Boltzmann equation in r2SCAN+rVV10 gives TaNaSe2 (P6_3/mmc, No. 194) (temperature: 300) a direction-averaged lattice thermal conductivity κL at room temperature from dispersion-corrected r2SCAN of 8.9 W m⁻¹ K⁻¹, a lowest directional κL at room temperature (r2SCAN, phonon BTE) of 3.90 W m⁻¹ K⁻¹, a ratio of largest to smallest principal lattice thermal conductivity at room temperature from the phonon Boltzmann equation at the r²SCAN level of 2.91, an average phonon broadening relative to mode frequency at room temperature from the BTE with the r2SCAN functional of 0.81 % and an off-diagonal share of the lattice thermal conductivity at room temperature from r2SCAN Boltzmann transport of 1.56 %.
Boltzmann equation in r2SCAN+rVV10 predicts that VAl2S4 (P-3m1, No. 164) (temperature: 300) (remark: without scattering by spins) has a direction-averaged lattice thermal conductivity κL at room temperature from dispersion-corrected r2SCAN of 22.7 W m⁻¹ K⁻¹, a lowest directional κL at room temperature (r2SCAN, phonon BTE) of 3.53 W m⁻¹ K⁻¹ and a ratio of largest to smallest principal lattice thermal conductivity at room temperature from the phonon Boltzmann equation at the r²SCAN level of 9.15.
Boltzmann equation in r2SCAN+rVV10 gives BeZnS2 (R3m, No. 160) (temperature: 300) a direction-averaged lattice thermal conductivity κL at room temperature from dispersion-corrected r2SCAN of 28.3 W m⁻¹ K⁻¹, a lowest directional κL at room temperature (r2SCAN, phonon BTE) of 24.31 W m⁻¹ K⁻¹, a ratio of largest to smallest principal lattice thermal conductivity at room temperature from the phonon Boltzmann equation at the r²SCAN level of 1.25, an average phonon broadening relative to mode frequency at room temperature from the BTE with the r2SCAN functional of 0.73 % and an off-diagonal share of the lattice thermal conductivity at room temperature from r2SCAN Boltzmann transport of 0.37 %.
Boltzmann equation in r2SCAN+rVV10 gives PtGeS (Pca2_1, No. 29) (temperature: 300) a direction-averaged lattice thermal conductivity κL at room temperature from dispersion-corrected r2SCAN of 25.7 W m⁻¹ K⁻¹, a lowest directional κL at room temperature (r2SCAN, phonon BTE) of 21.93 W m⁻¹ K⁻¹, a ratio of largest to smallest principal lattice thermal conductivity at room temperature from the phonon Boltzmann equation at the r²SCAN level of 1.32, an average phonon broadening relative to mode frequency at room temperature from the BTE with the r2SCAN functional of 0.30 % and an off-diagonal share of the lattice thermal conductivity at room temperature from r2SCAN Boltzmann transport of 0.00 %.
Boltzmann equation in r2SCAN+rVV10 gives InGa3As4 (I-42m) (temperature: 300) a direction-averaged lattice thermal conductivity κL at room temperature from dispersion-corrected r2SCAN of 21.9 W m⁻¹ K⁻¹, a lowest directional κL at room temperature (r2SCAN, phonon BTE) of 20.94 W m⁻¹ K⁻¹, a ratio of largest to smallest principal lattice thermal conductivity at room temperature from the phonon Boltzmann equation at the r²SCAN level of 1.07, an average phonon broadening relative to mode frequency at room temperature from the BTE with the r2SCAN functional of 0.65 % and an off-diagonal share of the lattice thermal conductivity at room temperature from r2SCAN Boltzmann transport of 0.69 %.
When GaAs (F-43m) is measured, the thermal conductivity is 0.46 W/(cm K) (high resistivity). Boltzmann equation in r2SCAN+rVV10 predicts that wurtzite GaAs (P63mc) (temperature: 300) has a direction-averaged lattice thermal conductivity κL at room temperature from dispersion-corrected r2SCAN of 38.9 W m⁻¹ K⁻¹, a lowest directional κL at room temperature (r2SCAN, phonon BTE) of 37.81 W m⁻¹ K⁻¹, a ratio of largest to smallest principal lattice thermal conductivity at room temperature from the phonon Boltzmann equation at the r²SCAN level of 1.04, an average phonon broadening relative to mode frequency at room temperature from the BTE with the r2SCAN functional of 0.52 % and an off-diagonal share of the lattice thermal conductivity at room temperature from r2SCAN Boltzmann transport of 0.12 %.
Boltzmann equation in r2SCAN+rVV10 predicts that BaGa2Te4 (P4/nbm) (temperature: 300) has a direction-averaged lattice thermal conductivity κL at room temperature from dispersion-corrected r2SCAN of 1.91 W m⁻¹ K⁻¹, a lowest directional κL at room temperature (r2SCAN, phonon BTE) of 1.46 W m⁻¹ K⁻¹, a ratio of largest to smallest principal lattice thermal conductivity at room temperature from the phonon Boltzmann equation at the r²SCAN level of 1.94, an average phonon broadening relative to mode frequency at room temperature from the BTE with the r2SCAN functional of 1.35 % and an off-diagonal share of the lattice thermal conductivity at room temperature from r2SCAN Boltzmann transport of 4.48 %.
Boltzmann equation in r2SCAN+rVV10 predicts that ordered Ga0.25Al0.75Sb (P-43m, No. 215) (temperature: 300) has a direction-averaged lattice thermal conductivity κL at room temperature from dispersion-corrected r2SCAN of 40.9 W m⁻¹ K⁻¹, a lowest directional κL at room temperature (r2SCAN, phonon BTE) of 40.93 W m⁻¹ K⁻¹, a ratio of largest to smallest principal lattice thermal conductivity at room temperature from the phonon Boltzmann equation at the r²SCAN level of 1.00, an average phonon broadening relative to mode frequency at room temperature from the BTE with the r2SCAN functional of 0.33 % and an off-diagonal share of the lattice thermal conductivity at room temperature from r2SCAN Boltzmann transport of 0.39 %.
Boltzmann equation in r2SCAN+rVV10 predicts that ordered Ga0.5Al0.5Sb (P-4m2, No. 115) (temperature: 300) has a direction-averaged lattice thermal conductivity κL at room temperature from dispersion-corrected r2SCAN of 41.7 W m⁻¹ K⁻¹, a lowest directional κL at room temperature (r2SCAN, phonon BTE) of 38.78 W m⁻¹ K⁻¹, a ratio of largest to smallest principal lattice thermal conductivity at room temperature from the phonon Boltzmann equation at the r²SCAN level of 1.11, an average phonon broadening relative to mode frequency at room temperature from the BTE with the r2SCAN functional of 0.42 % and an off-diagonal share of the lattice thermal conductivity at room temperature from r2SCAN Boltzmann transport of 0.08 %.
Boltzmann equation in r2SCAN+rVV10 gives RuFe3S8 (P2/m, No. 10) (temperature: 300) a direction-averaged lattice thermal conductivity κL at room temperature from dispersion-corrected r2SCAN of 37.0 W m⁻¹ K⁻¹, a lowest directional κL at room temperature (r2SCAN, phonon BTE) of 34.04 W m⁻¹ K⁻¹, a ratio of largest to smallest principal lattice thermal conductivity at room temperature from the phonon Boltzmann equation at the r²SCAN level of 1.19, an average phonon broadening relative to mode frequency at room temperature from the BTE with the r2SCAN functional of 0.20 % and an off-diagonal share of the lattice thermal conductivity at room temperature from r2SCAN Boltzmann transport of 0.00 %.
Boltzmann equation in r2SCAN+rVV10 gives Sc10O6Se9 (C2/m, No. 12) (temperature: 300) a direction-averaged lattice thermal conductivity κL at room temperature from dispersion-corrected r2SCAN of 4.29 W m⁻¹ K⁻¹, a lowest directional κL at room temperature (r2SCAN, phonon BTE) of 3.76 W m⁻¹ K⁻¹, a ratio of largest to smallest principal lattice thermal conductivity at room temperature from the phonon Boltzmann equation at the r²SCAN level of 1.27, a mean phonon Γ/ω (r2SCAN+vdW, 300 K) of 1.9 % and an off-diagonal share of the lattice thermal conductivity at room temperature from r2SCAN Boltzmann transport of 9.16 %.
Boltzmann equation in r2SCAN+rVV10 gives BaGe2Te5 (I-42d, No. 122) (temperature: 300) a direction-averaged lattice thermal conductivity κL at room temperature from dispersion-corrected r2SCAN of 0.20 W m⁻¹ K⁻¹, a lowest directional κL at room temperature (r2SCAN, phonon BTE) of 0.18 W m⁻¹ K⁻¹, a ratio of largest to smallest principal lattice thermal conductivity at room temperature from the phonon Boltzmann equation at the r²SCAN level of 1.23, an average phonon broadening relative to mode frequency at room temperature from the BTE with the r2SCAN functional of 5.94 % and an off-diagonal share of the lattice thermal conductivity at room temperature from r2SCAN Boltzmann transport of 65.81 %.
Boltzmann equation in r2SCAN+rVV10 gives SnHgTl2Te4 (I-42m, No. 121) (temperature: 300) a direction-averaged lattice thermal conductivity κL at room temperature from dispersion-corrected r2SCAN of 0.30 W m⁻¹ K⁻¹, a lowest directional κL at room temperature (r2SCAN, phonon BTE) of 0.24 W m⁻¹ K⁻¹, a ratio of largest to smallest principal lattice thermal conductivity at room temperature from the phonon Boltzmann equation at the r²SCAN level of 1.82, an average phonon broadening relative to mode frequency at room temperature from the BTE with the r2SCAN functional of 7.89 % and an off-diagonal share of the lattice thermal conductivity at room temperature from r2SCAN Boltzmann transport of 22.58 %.
Boltzmann equation in r2SCAN+rVV10 predicts that Bi2AlCs3 (P2_1/c, No. 14) (temperature: 300) has a direction-averaged lattice thermal conductivity κL at room temperature from dispersion-corrected r2SCAN of 0.22 W m⁻¹ K⁻¹, a lowest directional κL at room temperature (r2SCAN, phonon BTE) of 0.20 W m⁻¹ K⁻¹, a ratio of largest to smallest principal lattice thermal conductivity at room temperature from the phonon Boltzmann equation at the r²SCAN level of 1.31, an average phonon broadening relative to mode frequency at room temperature from the BTE with the r2SCAN functional of 5.07 % and an off-diagonal share of the lattice thermal conductivity at room temperature from r2SCAN Boltzmann transport of 39.21 %.
Boltzmann equation in r2SCAN+rVV10 predicts that zinc-blende MgSe (F-43m) (temperature: 300) has a direction-averaged lattice thermal conductivity κL at room temperature from dispersion-corrected r2SCAN of 25.4 W m⁻¹ K⁻¹, a lowest directional κL at room temperature (r2SCAN, phonon BTE) of 25.37 W m⁻¹ K⁻¹, a ratio of largest to smallest principal lattice thermal conductivity at room temperature from the phonon Boltzmann equation at the r²SCAN level of 1.00, an average phonon broadening relative to mode frequency at room temperature from the BTE with the r2SCAN functional of 0.69 % and an off-diagonal share of the lattice thermal conductivity at room temperature from r2SCAN Boltzmann transport of 0.69 %.
Boltzmann equation in r2SCAN+rVV10 gives Cs2AgNbTe4 (P-1) (temperature: 300) a direction-averaged lattice thermal conductivity κL at room temperature from dispersion-corrected r2SCAN of 0.28 W m⁻¹ K⁻¹, a lowest directional κL at room temperature (r2SCAN, phonon BTE) of 0.26 W m⁻¹ K⁻¹, a ratio of largest to smallest principal lattice thermal conductivity at room temperature from the phonon Boltzmann equation at the r²SCAN level of 1.15, an average phonon broadening relative to mode frequency at room temperature from the BTE with the r2SCAN functional of 5.69 % and an off-diagonal share of the lattice thermal conductivity at room temperature from r2SCAN Boltzmann transport of 30.97 %.